Computed values

When the reaction Ru(PhEt)(Et-chd·H)* + H2 → RuH(PhEt)* + Et-chd·H2 on amorphous SiO2 surface with OH groups at a density of 4.1 nm⁻², following the adsorption step Ru(PhEt)(Et-chd) + O-H* → O-Ru(PhEt)(Et-chd·H)* (1.45 nm² cell, gas at 10 Pa) is calculated with transition-state theory on r2SCAN+rVV10 (remark: not checked against measurements; a higher saddle may lie on the way; a lower path may exist; one patch of a glass that a learned potential made; the precursor's own reaction is doubtful; the slab has a lower form), the Arrhenius E_a of the reaction from the adsorbed state at 250 °C is 0.72 eV, the log10 of the attempt frequency for reaction from the adsorbed state in s⁻¹ at 250 °C is 11.6, the decadic logarithm of the rate coefficient in s⁻¹ for reaction out of the adsorbed state at 250 °C is 4.6, the base-10 logarithm of the reverse rate coefficient in s⁻¹ at 250 °C is 2.7 and the log10 γ (γ = reaction probability per collision) at 250 °C is -8.7.
We ran scalar-relativistic r2SCAN on an isolated neutral V–Se atom pair (lowest electronic state found, positive if the Se end is positive) and found that its electric dipole moment at an internuclear distance of 1.2 Å is 0.45 D, its electric dipole moment at an internuclear distance of 1.3 Å is -0.28 D, its electric dipole moment at an internuclear distance of 1.4 Å is -1.44 D, its electric dipole moment at an internuclear distance of 1.5 Å is -2.18 D, its electric dipole moment at an internuclear distance of 1.6 Å is -2.74 D and its electric dipole moment at an internuclear distance of 1.8 Å is -3.71 D.
When an isolated Cu adatom on Cu(111) biaxially compressed by 3% is calculated with DFT-PBEsol (remark: the same calculation in r2SCAN+rVV10 missed its lab check on metal adatoms), the energy of adsorption from the free atom (negative for stable adsorption) is -3.095 eV.
We ran hybrid DFT (HSE06) on an arsenic-for-oxygen substitution in ZnO (with the pure elements as reservoirs) (remark: not checked against measurements) and found that its defect formation energy with E_F halfway between the VBM and CBM is 5.79 eV, its favored charge state for the Fermi level at the gap center is 1 e, its defect formation energy ΔH_D,q (q = +3, E_F = E_V) is 2.21 eV, its defect formation energy ΔH_D,q (q = +1, E_F = E_V) is 4.52 eV, its defect formation energy ΔH_D,q (q = 0, E_F = E_V) is 5.84 eV and its defect formation energy ΔH_D,q (q = -1, E_F = E_V) is 7.76 eV.
We ran r2SCAN+rVV10 on the reaction O-H* + Mo(NMe2)4 → O-Mo(NMe2)3* + HNMe2 (Mo(NMe2)4 = tetrakis(dimethylamido)molybdenum) on wurtzite CoO(0001) with 5.7 bridging OH per nm² (a model of native cobalt oxide) (1.40 nm² cell) (remark: not checked against measurements) and found that its reaction energy from the separated reactants to the adsorbed products is -2.52 eV, its reaction energy from the separated reactants to the separated products is -1.69 eV and its desorption energy of the gaseous by-product is 0.83 eV.
When CaCu4Al8 [I4/mmm] (r2SCAN structure) is calculated with DFT-PBEsol, the v_F (Fermi-surface average) is 7.71 ×10⁵ m/s.
When an isolated neutral Y–Hg atom pair (lowest electronic state found, classical scattering by the repulsive part of the potential, by centre-of-mass energy) is calculated with scalar-relativistic PBE0 (remark: not checked against measurements), the elastic momentum-transfer cross section Q_m at 100 eV is 5.42 Å², the elastic momentum-transfer cross section Q_m at 300 eV is 3.47 Å², the elastic momentum-transfer cross section Q_m at 1000 eV is 2.01 Å² and the elastic momentum-transfer cross section Q_m at 3000 eV is 1.11 Å².
When the initial uptake of Mo(CO)6 after the inhibitor bis(dimethylamino)dimethylsilane (100 Pa; a full layer wherever it stays) on W(110) (bare) against a-Si3N4 terminated by NH2 at 4.3 per nm² and NH at 4.3 per nm² (precursor at 10 Pa) is calculated with transition-state theory on rev-vdW-DF2//r2SCAN+rVV10 (no better than guessing on published processes) (remark: this method missed its lab check on sticking probabilities; first steps on ideal surfaces, not a film's selectivity; one patch of a glass that a learned potential made; the slab has a lower form; this approach missed its lab check on selectivity; uptake on W(110) is rough), the log10 of the relative uptake rate on W(110) versus Si3N4 at 150 °C is 5.5, the log10 of the relative uptake rate on W(110) versus Si3N4 at 250 °C is 4.1 and the log10 of the relative uptake rate on W(110) versus Si3N4 at 350 °C is 3.2.
When a C atom (in C2H6Si; bonded to 3 H and Si; C-Si 1.86 Å) of the adsorbed product of the step O-H* + O-SiMe2(NMe2)* → (O)2SiMe2* + HNMe2 (earlier: SiMe2(NMe2)2 binds at O-H and loses NMe2 as HNMe2) on amorphous InGaZnO4 bearing 6.9 OH groups per square nanometer (coverage 0.86 per nm²) is calculated with PBEsol ΔSCF on r2SCAN+rVV10 geometries (remark: not checked against measurements; one small patch, and a learned potential made the glass; the surface is metastable, as it has a lower form; the product may have lower forms), the C 1s photoemission peak shift on the binding-energy scale, taking C coordinated to 3 H and one Si in vapor-phase SiMe2(NMe2)2 as zero is -0.83 eV.
When SiMe3(NEt2) adsorbed on 4H-SiC(0001), with one OH on each top Si atom (coverage 1.02 per nm², intact) is calculated with HSE06-D3//r2SCAN+rVV10 (remark: not checked against measurements; an idealized termination), the ΔE_ads (negative means binding) is -0.63 eV.
We ran DFT-PBEsol on interfacial N in the Ir(111)/bcc-Ta(110) coincidence-lattice supercell (one solute atom per 0.77 nm², matched at 6:5 surface cells, rotated by 19.5°, Ta strained by 0.8% and -1.3%) (remark: the same calculation in r2SCAN missed its lab check; an idealized interface, with no sites tried inside the Ta; the conductor would break within itself first) and found that its Rice-Wang strengthening energy per solute atom (positive = strengthening, negative = embrittling), solute remaining on the Ir surface is 1.64 eV.
When sigma-9 (114)[1-10] symmetric tilt grain boundary in bcc Mo containing Ti (substituting for Mo 3.6 Å from the boundary plane, one solute atom per 0.84 nm²) is calculated with DFT (r2SCAN) (remark: this method missed its lab check), the segregation energy relative to a substitutional site in bulk Mo (negative = favorable segregation) is 0.18 eV.
We ran HSE06-D3//r2SCAN+rVV10 on Si2Cl6 adsorbed on bare rutile TiO2(110) (coverage 0.87 per nm², intact) (remark: not checked against measurements; depends on the slab's thickness; at best metastable, as a reacted form is lower in r2SCAN+rVV10) and found that its ΔE_ads (negative means binding) is -1.05 eV.
When an O atom (bonded to 3 In; 3.85 Å from the defect) at an O vacancy (charge 0; the missing O was bonded to 2 In and 1 Ga; nearest metals In at 1.6 Å, In at 1.8 Å, In at 2.7 Å, Ga at 2.8 Å and Ga at 3.4 Å) in amorphous indium gallium zinc oxide with an atomic ratio of In:Ga:Zn = 2:1:1 is calculated with HSE06 on r2SCAN geometries (remark: such values missed their lab check; a learned potential made the glass), the ¹⁷O QCC (C_Q) is 3.78 MHz.
When a niobium-for-silicon substitution in NiSi [Pnma] is calculated with RPBE + defect scattering theory (remark: not checked against measurements), the isotropic average of the dilute-limit defect resistivity per at.% is 35.0 μΩ cm per at.%.
When an ordered alloy with Ti substituting for 1 of 16 Si atoms in Si [Fd-3m] (neutral Si15Ti cell of symmetry F-43m, in shear on (111) along [11-2], other stresses relaxed) is calculated with DFT (r2SCAN) (remark: the structure may change to another form before the highest stress), the volumetric strain at a shear strain of 21% is -2.0 %, the volumetric strain at a shear strain of 21.4% is -2.3 %, the volumetric strain at a shear strain of 21.8% is -2.4 %, the volumetric strain at a shear strain of 22.5% is -2.5 %, the volumetric strain at a shear strain of 23.5% is -2.9 % and the volumetric strain at a shear strain of 24.5% is -3.3 %.
When Ga-site In at an IDB* on the (10-10) plane in GaN [P63mc] (charge 0) is calculated with DFT (r2SCAN) (remark: not checked against measurements), the segregation energy at the site closest to the fault plane (negative = bound) is 0.022 eV and the segregation energy at the lowest-energy site near the fault (negative = bound) is -0.008 eV.
We ran r2SCAN-D4//ωB97X-D3(BJ) on the gas-phase dissociative electron attachment e⁻ + CoCp(OH2) → CoCp⁻ + H2O (remark: not checked against measurements; a structure keeps a stray imaginary mode) and found that its reaction threshold energy from thermochemistry at 0 K is -0.04 eV.
We ran ωB97M-V/SMD//B3LYP-D4 on the breaking of the Si-O bond in a cluster model of SiO2, Si(OH)3-OSiH3, on reaction with HCl in the aqueous phase (3 further explicit waters, etchant at 1 mol/L, its parts already together, associative path) (remark: this method missed its lab check; a structure keeps a stray imaginary mode) and found that its free energy of the adduct intermediate relative to the isolated reactants at 25 °C is 77.2 kJ/mol.
We ran DFT (r2SCAN) on an O atom (bonded to 1 In, 1 Ga and 1 Zn; 3.09 Å from the defect) at an O vacancy (charge 0; the missing O was bonded to 1 In, 1 Ga and 1 Zn; nearest metals In at 1.1 Å, Zn at 1.8 Å, Ga at 2.9 Å, Zn at 3.1 Å and Zn at 3.3 Å) in amorphous indium gallium zinc oxide with an atomic ratio of In:Ga:Zn = 1:1:4 (remark: not checked against measurements; a learned potential made the glass; with the core hole its sign may differ) and found that its O 1s binding energy shift in the initial-state approximation, relative to the O mean in the pristine film is 0.23 eV and its change in the atom's initial-state O 1s binding energy on introducing the defect is 0.15 eV.
We ran DFT-PBEsol on brookite TiO2 with 2 Ga for Ti and 1 O vacancy in 16 formula units (lowest arrangement found, stress-free) (remark: the same calculation in r2SCAN+rVV10 missed its lab check; these methods wrongly put other TiO2 phases below rutile; the brookite cell's phonons weren't tested) and found that its E_rel (rutile reference) is -28.1 meV per formula unit.
We ran binary-encounter-Bethe (BEB) theory on Hartree-Fock orbitals with an ωB97M-V threshold on gaseous PH2(NHMe) (name: (methylamino)phosphine) (remark: not checked against measurements) and found that its total electron-impact ionization cross section at 10 eV is 0.139 Å², its total electron-impact ionization cross section at 12 eV is 0.734 Å², its total electron-impact ionization cross section at 15 eV is 1.71 Å², its total electron-impact ionization cross section at 20 eV is 3.75 Å², its total electron-impact ionization cross section at 30 eV is 6.71 Å² and its total electron-impact ionization cross section at 50 eV is 9.02 Å².
We ran transition-state theory on optB88-vdW//r2SCAN+rVV10 on dicarbonyl(cyclopentadienyl)cobalt adsorbed on clean (0001) facet of Ru (1.01 nm² cell) (remark: not checked against measurements) and found that its Arrhenius desorption activation energy of the intact molecule at 250 °C is 3.12 eV, its base-10 logarithm of the rate constant for desorption of the intact molecule in s⁻¹ at 150 °C is -17.7, its base-10 logarithm of the rate constant for desorption of the intact molecule in s⁻¹ at 250 °C is -10.6, its base-10 logarithm of the rate constant for desorption of the intact molecule in s⁻¹ at 350 °C is -5.8 and its base-10 logarithm of the rate constant for desorption of the intact molecule in s⁻¹ at 450 °C is -2.4.
When the reaction [C4H7O]* + Hf(NMe2)4 → NMe2* + [C4H7O]Hf(NMe2)3* (Hf(NMe2)4 = tetrakis(dimethylamido)hafnium) at a full inhibitor layer of butanal (bound by butanal → C4H7O* + H*; 3.8 per nm²) on bare TiSi2(001) in the C54 phase (1.57 nm² cell, gas at 10 Pa) is calculated with transition-state theory on rev-vdW-DF2//r2SCAN+rVV10 (remark: not checked against measurements; from a constrained structure, not a true saddle; the slab has a lower form; with estimated vibrations), the decadic logarithm of the rate coefficient in s⁻¹ for reaction out of the adsorbed state at 250 °C is -8.8.
When Au_3 cluster on the clean Ti-terminated TiN(111) surface (lowest form found, unreacted with the surface) is calculated with RPBE (remark: the same calculation in r2SCAN+rVV10 missed its lab check; the slab's magnetism may be an artefact), the E_form per atom (vs. bulk metal) is -1.10 eV and the energy released per atom on forming the adsorbed cluster from free gas-phase atoms (positive if exothermic) is 3.55 eV.
When a recoiling Ge atom in SiGe [F-43m] (bonded to 4 Si, 144-atom cell at 0 K, kicked about 3° off [-1-1-1], 3° from pointing at a bonded neighbour, on a line that passes 0.1 Å from the Si atom 2.4 Å ahead, one trajectory after a recoil of 11.9 eV) is calculated with HSE06 on r2SCAN geometries (remark: not checked against measurements), the E_stored (relaxed defect configuration) is 7.59 eV.
When the TeH + SiH3 dissociation channel of the isolated TeH(SiH3) molecule is calculated with PBE0-D3(BJ)//ωB97X-D3(BJ) (remark: not checked against measurements), the bond cleavage energy at 0 K is 2.63 eV.
We ran RPBE on r2SCAN geometries on a nickel-for-nitrogen substitution in Nb2N [P-31m] (the lowest of the inequivalent sites, rich limits set by the pure elements or spontaneous vacancies, ignoring other compounds) (remark: not checked against measurements) and found that its dissolution energy of Ni from bulk Ni (Nb-rich) is 2.25 eV and its dissolution energy of Ni from bulk Ni (N-rich) is 4.69 eV.
When Hf(NH)I2* → HfNI2* + H* on Hf/N-terminated HfN(100) is calculated with harmonic transition-state theory on RPBE//rev-vdW-DF2 (remark: the program warned about an electronic state; the barrier may be too low, as DFT didn't follow the whole path), the 200 °C forward rate constant, log10(k/s⁻¹) is 3.0, the 300 °C forward rate constant, log10(k/s⁻¹) is 4.7, the 400 °C forward rate constant, log10(k/s⁻¹) is 5.9 and the log10(k_rev/s⁻¹) at 300 °C, per site at unit coverages is 3.4.
We ran PBE0-D3(BJ) on the gas-phase reaction AuMe(PMe3) → AuMe + PMe3 and found that its r(Au-P), leaving ligand, reactant geometry is 2.284 Å, its total WMBO to the leaving ligand is 0.49, its relaxed force constant of the breaking bond is 177 N/m, its q_Bader(LG), reactant (LG = leaving group) is 0.36 e and its D_e (frozen fragment geometries) is 209 kJ/mol.
We ran LC-ωPBE-D3(BJ)/SMD//B3LYP-D4 on the splitting of the silicon–hydrogen bond of Si(GeH3)(SiH3)2–H (a cluster mimicking SiGe) by the HF2⁻ anion in water (3 further explicit waters, etchant at 1 mol/L, an alternative to the lowest path found, associative path) (remark: this method missed its lab check) and found that its free energy of activation ΔG_act (25 °C, max. rise from reactants or any prior minimum) is 108.0 kJ/mol.
We ran one-shot HSE06 on r2SCAN+rVV10 orbitals and geometries on a free-standing (101) slab of monoclinic (P21/c) HfO2 with 8 cation layers (with 2 H2O taken up on each face per 41 Å² cell) (remark: not checked against measurements; sensitive to the arrangement of H; the k-mesh can miss a band edge) and found that its VBM depth below the mean vacuum level of the two faces is 7.88 eV, its electron affinity referenced to the mean vacuum level of the two surfaces is 1.77 eV and its computed band gap (counting any surface states) is 6.11 eV.